Relaxed structures from a DFT study of a Si vacancy near the interface of nitrided SiO2 on Si(110)

They can include metastable forms and reference structures, such as a clean host or a free molecule. Learned potentials proposed many of the starting structures, and made any amorphous part.

A periodic cell (H4N8O68Si154, charge -1, net moment 1 μB), relaxed in r2SCAN:
234
Lattice="10.8886 0 0 0 11.5491 0 -0.726 -0.4287 31.4864" pbc="T T T"
Si 1.299 7.738 0.552
Si 2.517 5.613 0.702
Si 7.72 1.733 0.88
Si 2.787 9.496 0.894
Si 6.512 11.296 0.943
Si 7.936 5.474 0.958
Si 6.642 7.451 0.965
Si 1.224 11.312 1.001
Si 2.327 1.854 1.086
Si 1.056 3.828 1.095
Si 7.934 9.41 1.052
Si 6.469 3.66 1.172
Si 10.755 7.571 2.623
Si 9.294 1.732 2.71
Si 3.794 5.67 2.761
Si 9.319 5.673 2.838
Si 10.575 3.708 2.933
Si 5.271 7.492 2.895
Si 3.927 9.428 2.916
Si 9.326 9.444 2.928
Si 5.188 11.379 2.888
Si 10.701 11.366 2.898
Si 3.754 1.725 2.966
Si 5.07 3.693 2.991
Si 7.944 1.755 4.683
Si 2.457 5.618 4.718
Si 1.104 7.536 4.679
Si 1.107 3.682 4.8
Si 6.582 3.696 4.787
Si 7.946 5.636 4.774
Si 6.571 7.522 4.849
Si 2.482 9.438 4.78
Si 7.943 9.435 4.838
Si 6.597 11.382 4.773
Si 2.444 1.738 4.89
Si 1.102 11.357 4.856
Si 9.283 1.761 6.645
Si 3.873 1.764 6.747
Si 5.228 3.7 6.706
Si 10.639 3.687 6.708
Si 3.804 5.59 6.685
Si 9.279 5.619 6.717
Si 10.671 7.521 6.67
Si 3.853 9.454 6.707
Si 5.226 11.379 6.704
Si 5.174 7.502 6.752
Si 9.243 9.403 6.795
Si 10.599 11.348 6.755
Si 7.936 1.777 8.588
Si 1.167 3.714 8.572
Si 6.545 3.691 8.648
Si 1.208 7.468 8.586
Si 2.491 9.451 8.627
Si 1.139 11.385 8.627
Si 6.591 11.381 8.636
Si 2.495 1.762 8.651
Si 2.618 5.541 8.729
Si 7.901 5.619 8.65
Si 7.832 9.377 8.719
Si 6.376 7.426 8.79
Si -0.222 -0.119 10.537
Si 3.906 1.805 10.541
Si 9.343 1.828 10.493
Si -0.161 3.752 10.495
Si 5.071 3.838 10.466
Si 9.333 5.662 10.533
Si -0.178 7.584 10.5
Si 5.238 -0.14 10.558
Si 3.857 9.497 10.556
Si 9.315 9.49 10.557
Si 4.906 7.395 10.796
Si 2.938 5.947 12.075
Si 6.55 3.768 12.324
Si 1.386 3.938 12.277
Si 7.948 1.855 12.382
Si 7.938 5.688 12.437
Si 1.256 7.634 12.385
Si 6.624 -0.084 12.476
Si 1.154 -0.017 12.453
Si 2.554 1.88 12.456
Si 6.576 7.618 12.458
Si 7.966 9.525 12.483
Si 2.511 9.623 12.463
Si -0.128 3.834 14.167
Si 3.977 5.746 14.214
Si -0.211 -0.048 14.349
Si 9.355 1.895 14.272
Si 5.258 3.775 14.275
Si 9.351 5.708 14.336
Si -0.143 7.619 14.324
Si 3.909 1.843 14.409
Si 5.308 7.673 14.413
Si 3.938 9.599 14.355
Si 9.376 9.552 14.381
Si 5.318 -0.06 14.454
Si 1.156 3.799 16.097
Si 2.546 5.681 16.074
Si 8.015 1.88 16.235
Si 6.616 3.754 16.169
Si 1.309 7.656 16.183
Si 2.559 9.631 16.241
Si 1.091 -0.07 16.31
Si 2.448 1.867 16.283
Si 7.965 5.69 16.267
Si 6.746 7.691 16.262
Si 6.68 -0.092 16.436
Si 8.133 9.573 16.399
Si 3.965 5.692 17.916
Si -0.12 3.828 18.033
Si 9.469 5.751 18.05
Si 5.25 7.625 18.006
Si 5.256 3.764 18.057
Si 0.042 7.549 18.117
Si 3.768 1.83 18.216
Si 9.358 1.937 18.156
Si 3.818 9.446 18.213
Si -0.238 -0.014 18.299
Si 5.135 -0.039 18.316
Si 9.521 9.427 18.361
O 0.976 4.009 19.275
O 6.345 4.054 19.303
H 8.481 2.032 19.359
O 3.231 5.863 19.391
O 2.791 8.968 19.44
O 5.904 7.55 19.512
O 0.73 0.275 19.602
O 9.092 5.98 19.672
N 0.687 7.135 19.741
O 8.651 9.058 19.728
O 5.659 0.451 19.864
N 3.179 1.445 19.884
Si 1.882 8.121 20.508
Si 1.679 1.084 20.62
Si 10.312 6.38 20.706
Si 4.633 1.323 20.822
Si 1.066 3.951 20.897
Si 6.008 4.075 20.894
Si 3.464 5.722 20.991
O 4.966 2.878 21.119
Si 5.927 7.173 21.073
Si 8.564 8.485 21.248
O 0.917 2.381 21.265
N 5.201 5.582 21.32
O 2.525 4.469 21.42
O 1.127 9.276 21.374
O 7.453 7.336 21.5
N -0.211 4.917 21.571
O 7.34 3.597 21.703
N 2.854 7.207 21.66
O 9.862 7.607 21.681
O 2.008 0.151 21.891
O 5.188 8.318 21.96
O 8.295 9.787 22.147
O 4.673 0.681 22.301
O 8.242 0.93 22.314
Si 1.724 10.253 22.507
Si 7.807 2.45 22.778
Si 3.811 8.147 22.788
O 3.093 9.571 23.05
Si 10.01 4.532 23.128
Si 8.045 11.044 23.106
O 9.186 3.123 23.339
O 8.977 5.682 23.612
Si 5.513 0.771 23.683
O 6.483 2.122 23.727
O 0.683 10.43 23.698
O 6.539 11.059 23.719
O 0.467 4.491 24.045
O 4.187 7.558 24.259
O 9.06 10.866 24.343
O 6.717 6.829 24.5
O 4.418 0.664 24.887
Si 8.14 6.158 24.92
Si -0.341 10.617 24.903
Si 5.302 6.962 25.279
Si 0.899 5.174 25.436
O 0.767 6.81 25.413
O 4.792 5.503 25.701
O 9.017 7.294 25.662
O 0.035 0.393 25.758
O 2.364 4.618 25.849
H 7.87 5.016 25.802
O -0.229 9.295 25.842
Si -0.398 7.713 26.153
Si 4.125 -0.09 26.296
O 4.953 10.093 26.294
O -0.27 4.729 26.47
Si 3.801 4.667 26.632
O 5.532 7.714 26.709
O 2.596 11.041 26.707
O 4.617 3.275 26.844
Si -0.457 0.776 27.25
O 8.95 0.121 27.393
Si 5.596 9.155 27.432
O 4.708 0.795 27.505
O -0.482 2.357 27.498
O -0.311 7.443 27.747
O 7.119 9.65 27.656
Si -0.225 3.908 27.847
Si 4.819 2.276 28.11
O 3.544 5.301 28.105
Si 1.879 10.708 28.144
O 0.598 0.124 28.3
O 1.461 9.165 28.399
Si 8.178 10.634 28.368
O 1.232 4.139 28.486
O 9.56 4.51 28.865
O 4.772 9.183 28.856
O 6.177 2.267 28.988
Si 0.661 7.857 28.971
O 9.312 9.7 29.035
O 3.604 2.671 29.082
Si 2.285 5.189 29.135
O 1.727 6.688 29.244
O 2.944 11.02 29.338
O 7.407 -0.032 29.476
O 8.576 2.353 29.803
Si 7.226 1.498 29.995
Si 3.967 9.963 30.053
Si 9.101 3.812 30.253
H 2.695 0.941 30.535
N -0.141 7.993 30.503
Si 3.403 3.071 30.639
Si 9.637 9.307 30.568
N 2.614 4.616 30.715
O 8.038 4.758 31.02
O 3.078 9.021 31.038
O 4.954 10.83 30.986
N 2.603 1.698 31.206
O -0.512 3.507 31.169
O 4.856 3.323 31.28
H 5.026 7.062 31.253
O 8.244 8.901 31.255
O -0.596 10.627 31.258

A periodic cell (H4N8O68Si154, charge -1, net moment 1 μB), relaxed in r2SCAN:
234
Lattice="10.8886 0 0 0 11.5491 0 -0.726 -0.4287 31.4864" pbc="T T T"
Si 1.328 7.774 0.576
Si 2.536 5.645 0.749
Si 7.747 1.769 0.899
Si 2.816 9.533 0.91
Si 7.969 5.508 0.971
Si 6.671 7.482 0.971
Si 1.248 11.348 1.017
Si 6.54 11.329 0.954
Si 2.359 1.886 1.108
Si 1.082 3.855 1.124
Si 7.964 9.443 1.068
Si 6.503 3.699 1.198
Si 9.319 1.784 2.741
Si 10.79 7.604 2.65
Si 3.818 5.708 2.853
Si 9.349 5.711 2.853
Si 5.301 7.529 2.901
Si 3.964 9.469 2.926
Si 9.357 9.482 2.944
Si 5.225 11.422 2.902
Si 10.725 11.412 2.914
Si 3.798 1.772 2.98
Si 5.108 3.739 3.022
Si 10.615 3.757 2.973
Si 7.972 1.814 4.72
Si 1.146 7.578 4.707
Si 1.155 3.734 4.842
Si 6.594 3.754 4.835
Si 7.975 5.681 4.788
Si 2.515 9.484 4.783
Si 1.159 11.418 4.848
Si 6.629 11.432 4.793
Si 2.492 1.796 4.899
Si 2.506 5.672 4.878
Si 6.593 7.561 4.853
Si 7.972 9.48 4.851
Si 9.332 1.811 6.673
Si 10.691 3.744 6.745
Si 9.329 5.659 6.715
Si 10.697 7.572 6.673
Si 3.871 9.494 6.712
Si 5.232 11.425 6.708
Si 10.68 11.42 6.745
Si 3.891 1.817 6.774
Si 5.239 3.756 6.771
Si 5.223 7.566 6.773
Si 9.329 9.495 6.769
Si 3.838 5.659 6.95
Si 1.18 -0.118 8.645
Si 7.939 1.799 8.584
Si 7.951 5.672 8.623
Si 1.158 7.569 8.638
Si 2.523 9.494 8.641
Si 6.583 11.428 8.634
Si 2.526 1.817 8.687
Si 1.153 3.738 8.672
Si 6.603 3.741 8.665
Si 6.574 7.584 8.692
Si 7.934 9.503 8.655
Si 2.486 5.647 9.081
Si -0.199 -0.117 10.54
Si 9.294 1.773 10.499
Si 10.623 3.689 10.516
Si 5.194 3.876 10.523
Si 9.32 5.661 10.536
Si 5.146 7.375 10.542
Si 10.629 7.626 10.511
Si 3.933 9.428 10.524
Si 5.216 -0.127 10.559
Si 3.93 1.869 10.572
Si 9.296 9.545 10.56
Si 2.534 5.669 11.873
Si 1.181 -0.11 12.441
Si 7.941 1.793 12.407
Si 6.613 3.733 12.366
Si 1.175 3.757 12.351
Si 7.944 5.682 12.446
Si 1.175 7.573 12.364
Si 6.6 7.615 12.358
Si 2.53 9.508 12.406
Si 6.588 -0.114 12.483
Si 2.529 1.817 12.461
Si 7.958 9.523 12.484
Si 3.893 5.668 13.969
Si -0.241 3.742 14.239
Si 5.216 3.735 14.236
Si -0.198 -0.109 14.344
Si 9.312 1.794 14.308
Si -0.179 7.58 14.329
Si 5.25 7.597 14.263
Si 3.908 9.534 14.32
Si 5.276 -0.115 14.448
Si 3.882 1.796 14.406
Si 9.322 5.672 14.355
Si 9.356 9.519 14.379
Si 2.543 5.637 15.951
Si 6.572 3.717 16.139
Si 1.138 3.762 16.093
Si 7.948 1.814 16.238
Si 1.293 7.601 16.165
Si 6.667 7.63 16.162
Si 2.545 9.574 16.219
Si 1.089 -0.12 16.305
Si 2.424 1.827 16.279
Si 7.914 5.655 16.262
Si 6.624 -0.155 16.437
Si 8.074 9.511 16.371
Si 3.941 5.652 17.85
Si 5.226 3.721 18.031
Si -0.154 3.8 18.015
Si 9.424 5.718 18.042
Si 5.22 7.583 17.951
Si 9.327 1.899 18.135
Si 0.014 7.504 18.096
Si 3.741 1.792 18.209
Si 3.79 9.401 18.2
Si -0.264 -0.051 18.275
Si 5.094 -0.088 18.317
Si 9.485 9.384 18.331
O 0.925 3.986 19.267
O 6.326 4.012 19.267
O 3.195 5.833 19.327
H 8.48 1.99 19.361
O 5.944 7.481 19.428
O 2.746 8.941 19.418
O 0.695 0.25 19.586
O 9.066 5.937 19.67
N 0.652 7.106 19.727
O 8.637 9.032 19.716
O 5.621 0.403 19.864
N 3.149 1.42 19.88
Si 1.845 8.094 20.49
Si 1.645 1.058 20.606
Si 10.284 6.352 20.699
Si 4.605 1.294 20.816
Si 1.038 3.927 20.885
Si 5.992 4.047 20.858
Si 3.439 5.697 20.93
Si 5.916 7.144 21
O 4.956 2.847 21.097
Si 8.543 8.467 21.238
O 0.889 2.357 21.256
N 5.179 5.559 21.259
O 2.51 4.442 21.375
O 1.094 9.245 21.367
O 7.426 7.322 21.48
N -0.221 4.901 21.577
N 2.832 7.174 21.623
O 7.327 3.586 21.675
O 9.835 7.58 21.674
O 1.97 0.125 21.878
O 5.155 8.303 21.852
O 8.283 9.774 22.137
O 4.649 0.668 22.304
O 8.237 0.924 22.298
Si 1.707 10.223 22.492
Si 3.809 8.125 22.728
Si 7.799 2.446 22.757
O 3.089 9.547 23
Si 10.007 4.526 23.138
Si 8.042 11.038 23.091
O 9.17 3.122 23.333
O 8.981 5.68 23.627
Si 5.506 0.77 23.674
O 6.475 2.12 23.705
O 0.696 10.393 23.713
O 6.537 11.059 23.708
O 0.46 4.487 24.062
O 4.219 7.565 24.203
O 9.068 10.867 24.322
O 6.731 6.835 24.506
O 4.423 0.682 24.89
Si 8.144 6.153 24.936
Si -0.341 10.611 24.902
Si 5.306 6.986 25.262
Si 0.902 5.181 25.447
O 0.768 6.817 25.422
O 4.779 5.541 25.704
O 9.021 7.28 25.692
O 0.038 0.392 25.753
H 7.863 5.008 25.811
O 2.368 4.628 25.865
O -0.246 9.299 25.856
Si -0.395 7.716 26.17
Si 4.14 -0.06 26.306
O 4.997 10.142 26.309
O -0.253 4.74 26.496
Si 3.805 4.699 26.648
O 5.527 7.752 26.688
O 2.618 11.043 26.714
O 4.64 3.318 26.865
Si -0.441 0.783 27.248
O 8.963 0.137 27.401
Si 5.616 9.179 27.436
O 4.699 0.84 27.515
O -0.455 2.364 27.505
O 7.144 9.653 27.679
O -0.295 7.457 27.766
Si -0.198 3.914 27.869
Si 4.835 2.314 28.127
O 3.548 5.333 28.121
Si 1.899 10.719 28.152
O 0.616 0.132 28.297
O 1.484 9.177 28.412
Si 8.198 10.65 28.382
O 1.254 4.147 28.52
O 9.591 4.52 28.887
O 4.789 9.208 28.86
O 6.197 2.285 29
Si 0.676 7.875 28.989
O 9.342 9.727 29.05
O 3.632 2.719 29.109
Si 2.3 5.208 29.166
O 1.733 6.702 29.275
O 2.962 11.042 29.347
O 7.428 -0.011 29.488
O 8.599 2.373 29.818
Si 7.247 1.519 30.008
Si 3.991 9.991 30.062
Si 9.126 3.829 30.275
H 2.71 0.976 30.544
N -0.117 8.023 30.526
Si 9.664 9.34 30.584
Si 3.43 3.106 30.668
N 2.636 4.649 30.756
O 8.063 4.784 31.032
O 4.982 10.856 30.994
O 3.104 9.051 31.052
N 2.63 1.727 31.223
O -0.497 3.522 31.205
O 4.882 3.357 31.31
H 5.066 7.094 31.251
O 8.269 8.937 31.268
O -0.568 10.662 31.27

A periodic cell (H4N8O68Si154, charge -1, net moment 1 μB), relaxed in r2SCAN:
234
Lattice="10.8886 0 0 0 11.5491 0 -0.726 -0.4287 31.4864" pbc="T T T"
Si 1.325 7.775 0.551
Si 2.542 5.649 0.701
Si 7.747 1.775 0.876
Si 6.674 7.494 0.938
Si 2.812 9.535 0.891
Si 6.538 11.338 0.935
Si 7.967 5.516 0.951
Si 7.962 9.455 1.041
Si 1.251 11.352 0.99
Si 2.358 1.892 1.085
Si 1.085 3.863 1.099
Si 6.502 3.705 1.169
Si 10.782 7.616 2.619
Si 9.322 1.784 2.71
Si 3.824 5.716 2.76
Si 9.349 5.717 2.831
Si 10.61 3.757 2.943
Si 5.302 7.539 2.862
Si 3.961 9.477 2.906
Si 9.357 9.496 2.913
Si 5.221 11.431 2.882
Si 10.73 11.418 2.886
Si 3.792 1.777 2.96
Si 5.104 3.744 2.989
Si 7.978 1.817 4.689
Si 2.495 5.676 4.729
Si 1.136 7.588 4.67
Si 1.147 3.737 4.81
Si 6.605 3.752 4.794
Si 7.977 5.686 4.766
Si 6.607 7.579 4.807
Si 2.511 9.492 4.763
Si 7.974 9.496 4.818
Si 1.148 11.422 4.832
Si 6.628 11.441 4.77
Si 2.486 1.799 4.881
Si 10.69 7.582 6.648
Si 9.324 1.826 6.653
Si 5.24 3.756 6.713
Si 10.698 3.751 6.732
Si 3.843 5.666 6.707
Si 9.322 5.663 6.701
Si 5.224 7.573 6.704
Si 3.873 9.505 6.69
Si 9.309 9.493 6.748
Si 5.243 11.43 6.694
Si 10.656 11.424 6.727
Si 3.894 1.816 6.752
Si 1.155 -0.106 8.626
Si 7.945 1.813 8.583
Si 6.577 3.748 8.637
Si 1.211 3.789 8.633
Si 7.944 5.669 8.622
Si 1.186 7.557 8.583
Si 2.503 9.512 8.607
Si 6.594 11.427 8.63
Si 2.514 1.821 8.659
Si 2.622 5.688 8.748
Si 6.53 7.558 8.663
Si 7.923 9.479 8.655
Si -0.215 -0.118 10.537
Si 9.327 1.815 10.498
Si -0.191 3.735 10.513
Si 5.202 3.736 10.529
Si 9.329 5.662 10.533
Si 5.072 7.448 10.523
Si -0.198 7.591 10.506
Si 3.875 9.472 10.52
Si 5.225 -0.139 10.556
Si 3.883 1.808 10.57
Si 9.313 9.505 10.556
Si 2.644 5.68 12.188
Si 7.95 1.798 12.408
Si 6.593 3.73 12.399
Si 1.214 3.786 12.396
Si 7.936 5.675 12.441
Si 1.199 7.551 12.408
Si 6.543 7.579 12.375
Si 2.513 9.514 12.435
Si 1.156 -0.11 12.453
Si 6.597 -0.12 12.481
Si 2.516 1.809 12.486
Si 7.94 9.489 12.474
Si 3.901 5.666 14.203
Si 9.3 1.793 14.33
Si -0.248 3.734 14.252
Si 5.219 3.724 14.296
Si -0.189 7.582 14.343
Si 5.253 7.599 14.33
Si 3.909 9.537 14.341
Si -0.221 -0.12 14.356
Si 3.881 1.785 14.424
Si 9.312 5.669 14.362
Si 9.331 9.506 14.391
Si 5.286 -0.119 14.458
Si 1.115 3.746 16.123
Si 2.51 5.628 16.091
Si 6.583 3.702 16.183
Si 1.275 7.607 16.191
Si 6.679 7.633 16.21
Si 2.543 9.57 16.242
Si 1.076 -0.131 16.317
Si 2.414 1.817 16.295
Si 7.953 1.802 16.272
Si 7.917 5.648 16.28
Si 8.078 9.513 16.401
Si 6.622 -0.16 16.457
Si 3.923 5.646 17.93
Si 5.217 7.571 17.99
Si 5.224 3.723 18.068
Si -0.161 3.785 18.053
Si 9.426 5.711 18.063
Si 0.006 7.506 18.124
Si 3.74 1.789 18.223
Si 9.324 1.884 18.174
Si 3.79 9.392 18.226
Si -0.263 -0.061 18.299
Si 5.088 -0.091 18.331
Si 9.482 9.382 18.362
O 0.94 3.979 19.288
O 6.321 4.019 19.305
H 8.464 1.96 19.392
O 3.199 5.831 19.408
O 2.754 8.921 19.445
O 5.93 7.474 19.473
O 0.707 0.238 19.6
O 9.056 5.942 19.687
N 0.652 7.097 19.749
O 8.624 9.033 19.743
O 5.623 0.409 19.872
N 3.151 1.424 19.893
Si 1.847 8.079 20.517
Si 1.65 1.053 20.62
Si 10.279 6.345 20.715
Si 4.606 1.294 20.828
Si 1.039 3.918 20.909
Si 5.99 4.047 20.896
Si 3.437 5.687 21.005
Si 5.908 7.142 21.046
O 4.952 2.847 21.125
O 0.884 2.346 21.27
N 5.179 5.555 21.319
Si 8.54 8.462 21.263
O 2.502 4.429 21.431
O 1.096 9.241 21.38
O 7.42 7.324 21.515
N -0.233 4.888 21.583
O 7.329 3.579 21.703
N 2.819 7.168 21.675
O 9.833 7.573 21.691
O 1.987 0.12 21.886
O 5.143 8.303 21.892
O 8.292 9.767 22.167
O 4.652 0.658 22.31
O 8.234 0.915 22.318
Si 1.701 10.224 22.503
Si 7.799 2.436 22.78
Si 3.796 8.128 22.769
O 3.072 9.547 23.04
Si 10.001 4.514 23.146
Si 8.037 11.031 23.116
O 9.172 3.108 23.353
O 8.975 5.667 23.633
Si 5.503 0.762 23.683
O 6.472 2.11 23.724
O 0.663 10.414 23.696
O 6.529 11.048 23.723
O 0.465 4.483 24.054
O 4.21 7.566 24.239
O 9.049 10.867 24.358
O 6.733 6.844 24.506
O 4.413 0.676 24.891
Si 8.146 6.163 24.937
Si -0.347 10.62 24.908
Si 5.315 6.98 25.275
Si 0.909 5.186 25.432
O 0.777 6.822 25.403
O 4.803 5.523 25.698
O 9.03 7.301 25.669
O 0.041 0.402 25.751
O 2.376 4.634 25.843
H 7.866 5.034 25.833
O -0.225 9.306 25.855
Si -0.385 7.722 26.155
Si 4.131 -0.072 26.302
O 4.963 10.114 26.297
O -0.254 4.753 26.477
Si 3.814 4.685 26.627
O 5.54 7.736 26.704
O 2.604 11.059 26.711
O 4.632 3.294 26.84
Si -0.445 0.795 27.243
O 8.959 0.149 27.389
Si 5.61 9.175 27.431
O 4.718 0.816 27.509
O -0.462 2.377 27.49
O -0.29 7.452 27.748
O 7.133 9.673 27.656
Si -0.201 3.926 27.849
Si 4.838 2.299 28.107
O 3.56 5.323 28.099
Si 1.888 10.729 28.147
O 0.607 0.144 28.297
O 1.476 9.186 28.399
Si 8.194 10.657 28.365
O 1.256 4.154 28.488
O 9.591 4.533 28.869
O 4.79 9.21 28.856
O 6.2 2.287 28.979
Si 0.679 7.876 28.97
O 9.337 9.726 29.024
O 3.632 2.703 29.084
Si 2.305 5.211 29.133
O 1.746 6.709 29.245
O 2.955 11.046 29.34
O 7.431 -0.009 29.48
O 8.6 2.381 29.796
Si 7.25 1.525 29.99
Si 3.988 9.995 30.051
Si 9.126 3.837 30.254
H 2.723 0.976 30.534
N -0.118 8.023 30.502
Si 3.434 3.106 30.64
Si 9.665 9.343 30.558
N 2.638 4.647 30.716
O 8.064 4.79 31.013
O 3.105 9.05 31.039
O 4.974 10.868 30.98
N 2.638 1.73 31.209
O -0.495 3.526 31.18
H 5.078 7.103 31.212
O 8.27 8.946 31.244
O -0.564 10.664 31.243
O 4.886 3.365 31.278

A periodic cell (H4N8O68Si154), relaxed in r2SCAN:
234
Lattice="10.8886 0 0 0 11.5491 0 -0.726 -0.4287 31.4864" pbc="T T T"
Si 1.332 7.774 0.559
Si 2.539 5.645 0.732
Si 7.752 1.771 0.888
Si 2.817 9.535 0.898
Si 6.545 11.332 0.942
Si 7.966 5.51 0.957
Si 6.669 7.484 0.956
Si 1.247 11.347 1.002
Si 2.355 1.886 1.094
Si 1.084 3.859 1.113
Si 7.963 9.443 1.055
Si 6.505 3.699 1.187
Si 10.791 7.606 2.634
Si 9.322 1.785 2.727
Si 3.821 5.71 2.836
Si 9.351 5.714 2.837
Si 5.301 7.532 2.886
Si 3.966 9.473 2.915
Si 9.358 9.483 2.931
Si 5.228 11.424 2.891
Si 10.725 11.413 2.901
Si 3.8 1.773 2.965
Si 5.108 3.74 3.009
Si 10.615 3.759 2.962
Si 7.975 1.816 4.706
Si 1.147 7.582 4.689
Si 1.157 3.735 4.827
Si 6.597 3.755 4.816
Si 7.976 5.682 4.77
Si 6.596 7.564 4.833
Si 2.516 9.488 4.769
Si 7.974 9.483 4.838
Si 1.161 11.422 4.833
Si 6.632 11.434 4.781
Si 2.494 1.798 4.884
Si 2.504 5.675 4.854
Si 9.332 1.815 6.66
Si 10.695 3.745 6.73
Si 5.234 3.758 6.746
Si 9.337 5.66 6.691
Si 5.218 7.568 6.746
Si 10.701 7.574 6.655
Si 3.872 9.498 6.696
Si 5.232 11.427 6.694
Si 10.686 11.426 6.732
Si 3.891 1.817 6.759
Si 9.338 9.503 6.751
Si 3.834 5.661 6.922
Si 1.174 -0.113 8.638
Si 7.947 1.789 8.578
Si 6.619 3.753 8.622
Si 7.977 5.675 8.606
Si 1.149 7.575 8.627
Si 6.608 7.591 8.634
Si 2.515 9.494 8.619
Si 7.955 9.52 8.644
Si 6.577 11.429 8.622
Si 2.52 1.821 8.668
Si 1.146 3.741 8.666
Si 2.481 5.65 9.04
Si -0.196 -0.117 10.539
Si 9.292 1.776 10.499
Si 10.622 3.69 10.515
Si 5.288 3.79 10.523
Si 9.322 5.663 10.535
Si 5.254 7.468 10.521
Si 10.633 7.623 10.511
Si 3.887 9.429 10.521
Si 5.231 -0.131 10.559
Si 3.892 1.874 10.572
Si 9.297 9.548 10.561
Si 2.49 5.65 11.939
Si 1.174 -0.113 12.446
Si 7.948 1.778 12.413
Si 1.149 3.741 12.369
Si 6.628 3.738 12.41
Si 1.155 7.576 12.382
Si 6.617 7.611 12.4
Si 2.521 9.501 12.425
Si 6.579 -0.115 12.495
Si 2.522 1.813 12.481
Si 7.965 5.681 12.458
Si 7.969 9.531 12.491
Si 3.881 5.663 13.999
Si 9.303 1.789 14.325
Si -0.254 3.735 14.261
Si 5.206 3.732 14.26
Si 5.238 7.593 14.283
Si 3.904 9.534 14.334
Si -0.198 -0.112 14.354
Si 3.877 1.791 14.421
Si 9.321 5.671 14.378
Si -0.185 7.58 14.351
Si 9.353 9.521 14.396
Si 5.273 -0.118 14.463
Si 2.532 5.633 15.975
Si 1.131 3.757 16.11
Si 6.569 3.713 16.156
Si 1.288 7.601 16.182
Si 6.663 7.627 16.175
Si 2.541 9.572 16.231
Si 1.084 -0.123 16.317
Si 2.418 1.824 16.293
Si 7.941 1.808 16.255
Si 7.907 5.651 16.278
Si 8.07 9.509 16.385
Si 6.619 -0.16 16.452
Si 3.937 5.648 17.869
Si 5.224 3.718 18.049
Si -0.161 3.794 18.033
Si 5.215 7.58 17.966
Si 9.42 5.714 18.057
Si 0.009 7.5 18.114
Si 3.738 1.79 18.222
Si 9.32 1.894 18.152
Si 3.785 9.397 18.215
Si -0.27 -0.055 18.289
Si 5.087 -0.091 18.33
Si 9.481 9.38 18.349
O 0.925 3.98 19.274
O 6.327 4.014 19.274
O 3.19 5.828 19.339
H 8.466 1.981 19.372
O 5.943 7.479 19.436
O 2.737 8.932 19.419
O 0.696 0.249 19.588
O 9.059 5.936 19.679
N 0.647 7.1 19.736
O 8.633 9.031 19.728
O 5.618 0.403 19.867
N 3.149 1.418 19.884
Si 1.841 8.088 20.503
Si 1.645 1.054 20.614
Si 10.279 6.347 20.712
Si 4.604 1.294 20.826
Si 1.036 3.922 20.896
Si 5.994 4.047 20.87
Si 3.437 5.693 20.945
Si 5.912 7.145 21.013
O 4.953 2.849 21.094
O 0.885 2.351 21.26
N 5.178 5.558 21.266
Si 8.54 8.467 21.255
O 2.509 4.435 21.382
O 1.09 9.244 21.369
O 7.422 7.323 21.489
N -0.226 4.895 21.581
N 2.827 7.17 21.632
O 7.328 3.58 21.68
O 9.832 7.578 21.682
O 1.98 0.117 21.876
O 5.145 8.305 21.854
O 8.284 9.774 22.149
O 4.649 0.668 22.309
O 8.237 0.921 22.308
Si 1.7 10.221 22.499
Si 3.804 8.123 22.741
Si 7.799 2.443 22.768
O 3.076 9.539 23.015
Si 10.006 4.521 23.147
Si 8.039 11.037 23.107
O 9.17 3.118 23.34
O 8.983 5.678 23.631
Si 5.504 0.771 23.682
O 6.472 2.121 23.711
O 0.674 10.409 23.701
O 6.531 11.058 23.715
O 0.467 4.484 24.058
O 4.221 7.558 24.207
O 9.056 10.864 24.343
O 6.736 6.839 24.505
O 4.418 0.686 24.893
Si 8.149 6.158 24.94
Si -0.345 10.616 24.908
Si 5.314 6.982 25.265
Si 0.911 5.183 25.441
O 0.776 6.819 25.411
O 4.793 5.534 25.704
O 9.029 7.29 25.686
O 0.038 0.396 25.756
H 7.869 5.018 25.822
O 2.375 4.631 25.86
O -0.229 9.302 25.857
Si -0.385 7.718 26.163
Si 4.136 -0.06 26.306
O 4.976 10.132 26.301
O -0.248 4.746 26.488
Si 3.813 4.694 26.642
O 5.533 7.748 26.691
O 2.611 11.06 26.718
O 4.641 3.309 26.859
Si -0.442 0.791 27.25
O 8.961 0.146 27.403
Si 5.612 9.18 27.43
O 4.715 0.829 27.516
O -0.453 2.372 27.505
O 7.136 9.668 27.666
O -0.28 7.452 27.759
Si -0.196 3.922 27.861
Si 4.84 2.308 28.12
O 3.557 5.329 28.117
Si 1.895 10.729 28.153
O 0.61 0.137 28.304
O 1.485 9.185 28.414
Si 8.196 10.653 28.374
O 1.255 4.157 28.517
O 9.591 4.529 28.88
O 4.791 9.212 28.858
O 6.2 2.288 28.999
Si 0.686 7.876 28.98
O 9.334 9.721 29.04
O 3.634 2.711 29.101
Si 2.307 5.213 29.156
O 1.75 6.71 29.277
O 2.959 11.049 29.35
O 7.433 -0.013 29.494
O 8.605 2.375 29.816
Si 7.253 1.521 29.997
Si 3.993 9.996 30.054
Si 9.125 3.836 30.263
H 2.712 0.974 30.538
N -0.113 8.022 30.517
Si 9.664 9.336 30.571
Si 3.431 3.103 30.657
N 2.641 4.648 30.748
O 8.06 4.788 31.022
O 4.981 10.863 30.991
O 3.111 9.055 31.05
N 2.631 1.726 31.217
O -0.502 3.535 31.203
H 5.061 7.096 31.24
O 4.881 3.353 31.305
O 8.274 8.928 31.265
O -0.573 10.658 31.264
